First-principles data

When Mg2Zn3SSe4 (R3m) is calculated with TASK, the electron band mass is 0.23 m₀.
When Be4SeS3 (I4mm) is calculated with r2SCAN+D3(BJ), the electron band mass is 0.51 m₀.
When KLi2SbSeS3 (#8) is calculated with r2SCAN, the electron band mass is 0.67 m₀.
When ZnB2GeO6 (#148) is calculated with AM05, the electron band mass is 0.65 m₀.